PdNi₄ in I4/m | SevenNet-l3i5 (machine-learned potential) | C44: 86.63 GPa | Poisson's ratio (Hill): 0.356 | polycrystalline longitudinal sound velocity: 5.313 km s⁻¹ | transverse elastic wave velocity in the polycrystal: 2.510 km s⁻¹ | θ_D^el: 368.9 K
Ir2PdSi2 in P4/mbm | SevenNet-0 (machine-learned potential) | C44: 29.14 GPa | Poisson's ratio (Hill): 0.436 | polycrystalline longitudinal sound velocity: 4.738 km s⁻¹ | transverse elastic wave velocity in the polycrystal: 1.597 km s⁻¹ | θ_D^el: 224.1 K
VRu₄Ge₃ in I4/mmm | PET-OMat-S (machine-learned potential) | C44: 59.39 GPa | Poisson's ratio (Hill): 0.346 | polycrystalline longitudinal sound velocity: 5.547 km s⁻¹ | transverse elastic wave velocity in the polycrystal: 2.692 km s⁻¹ | θ_D^el: 374.8 K
Ag₃Al₄ in R3̄m | EAM (force field) (remark: doubtful: it relaxed to a cell whose proportions differ from the given one's by over 8%) | C44: 26.54 GPa | Poisson's ratio (Hill): 0.362 | polycrystalline longitudinal sound velocity: 4.734 km s⁻¹ | transverse elastic wave velocity in the polycrystal: 2.199 km s⁻¹ | θ_D^el: 288.6 K